With LDA, we obtain for Au4ZnGe(010) surface in Fddd (11.3 Å slab) a work function of 5.03 eV.
With HSE12s, we obtain for a 2D form of W2Mo3S2Se8 in Cm (thickness of 2 layers) a theoretical smallest direct gap of 1.787 eV and a hole mass (harmonic mean over directions) of 1.119 m_e.
With r2SCAN, we obtain for Cu substituting for Ni in Y3Pt2Ni in P4/mmm (25% Cu) a lattice constant a of 3.460 Å.
With MACE-MPA-0 (machine-learned potential), we obtain for Na substituting for Zn in spinel ZnGa2O4 in Fd-3m (1 in 8) a substitution energy of 0.94 eV.
Calculations on Zr2Ru3PdSi3 in Amm2 with r2SCAN+SOC yield a density of states within about 0.4 eV of the Fermi level of 0.548 states/eV per atom.
With HSE06, we obtain for TaRhP(010) surface in Pnma (3.7 Å slab) (remark: doubtful: it includes the strain energy of another functional's geometry) a surface energy of 2.25 J/m2.
With HSE06, we obtain for Nb4Ru5Zn(110) surface in P4/mmm (4.4 Å slab) a theoretical band gap of 0.00 eV.
With r2SCAN, we obtain for Ba3CaRu2O9 in P-3m1 a net spin moment of the cell of 12 μB.
With PBEsol, we obtain for a B_C center in Nb2CN in P6_3/mmc (1 in every 8 substituted) a density of states within about 0.4 eV of the Fermi level of 0.378 states/eV per atom.
With r2SCAN, we obtain for a Na_Ta center in CrSi2-type TaGe2 (x_Na = 11.1%) a lattice constant a of 4.969 Å, a lattice constant c of 6.831 Å, a mean distance from the doped site to its 10 nearest neighbours of 2.833 Å and a change in volume per atom of 1.351 %.
With r2SCAN, we obtain for Co5NiCu10 in Amm2 an energy of formation of 0.14 eV/atom.
Calculations on Co2NiPtCu6 in Pm with r2SCAN+rVV10 yield a density of states within about 0.4 eV of the Fermi level of 0.535 states/eV per atom, a spin polarisation near the Fermi level of -25.17 % and a largest spin moment on one atom of 1.991 μB.